r²SCAN gives C49-TiSi2 on Ga2AsSb(110) an interface energy of 0.861 J/m².
r2SCAN+rVV10 predicts that a film of Pd2B(010) (Pnnm) on ZnSb2O6(100) (P42/mnm) has a shortest distance across of 1.33 Å and an interface dipole of -1.84 eV.
r2SCAN+rVV10 predicts that a film of Sn(101) (I41/amd) on TbHg(110) (Pm-3m) has a work of separation of 1.85 J/m², a shortest distance across of 2.83 Å and a contact potential of 0.633 eV.
r2SCAN+rVV10 gives a film of LiC(011) (Immm) on C(100) (Fd-3m) a shortest distance across of 1.47 Å and an interface dipole of -3.02 eV.
r2SCAN+rVV10 with HSE06 band edges predicts that a RuP2(010) (Pnnm)/GdGaO3(100) (Pnma) stack (remark: 4f levels left out) has a valence offset (film less substrate) of 3.50 eV and a conduction offset (film less substrate) of -1.28 eV.
r2SCAN+rVV10 gives a film of In(101) (I4/mmm) on BaI2(001) (Pnma), lattice match 3 (remark: this method failed a lab check: work of separation) a work of separation of 0.342 J/m².
r2SCAN+rVV10 with HSE06 band edges gives YF3(010) (Pnma) with an In(001) (I4/mmm) overlayer (remark: this method failed a lab check: a barrier's change between two metals on one substrate) an electron barrier of 3.34 eV and a hole barrier of 6.97 eV.
r2SCAN+rVV10 gives a film of GaAs(100) (F-43m) on LaYO3(100) (Pnma) a work of separation of 1.06 J/m², a shortest distance across of 1.87 Å and an interface dipole of 1.48 eV.
r2SCAN+rVV10 predicts that R-3c Ga2O3(01-12) on R-3 ZnPtF6(01-12) has a work of separation of 1.01 J/m², a shortest distance across of 1.88 Å and an interface dipole of -2.29 eV.
r2SCAN+rVV10 with HSE06 band edges predicts that I41/amd Mo2N(001) on P42/mnm GeO2(100) (remark: this method failed a lab check: a barrier's change between two metals on one substrate) has an electron barrier of 0.00730 eV and a hole barrier of 3.74 eV.
r2SCAN+rVV10 with HSE06 band edges gives Fm-3m RbH(100) on Fd-3m Si(100) a valence offset (film less substrate) of -0.567 eV and a conduction offset (film less substrate) of 2.22 eV.
r2SCAN+rVV10 predicts that Fm-3m DyH2(111) on P21/c La2SiO5(10-1) (remark: this method failed a lab check: work of separation) has a work of separation of 1.02 J/m².
r2SCAN+rVV10 predicts that a film of V2MoO8(010) (Cmm2) on MoS2(0001) (P63/mmc) has a work of separation of 0.273 J/m², a shortest distance across of 2.94 Å and an interface dipole of 1.15 eV.
r2SCAN with HSE06 band edges predicts that the amorphous ZrO2/MgPt interface (remark: a learned potential made the glass; doubtful) has a hole barrier of 4.03 eV.
r²SCAN predicts that ZrTa2C2 (01-15) [R-3m] has a work function of 4.08 eV.
r2SCAN+rVV10 with HSE06 band edges predicts that LiF(100) (Fm-3m) with a K(100) (Im-3m) overlayer (remark: this method failed a lab check: a barrier's change between two metals on one substrate) has an electron barrier of 3.91 eV and a hole barrier of 7.94 eV.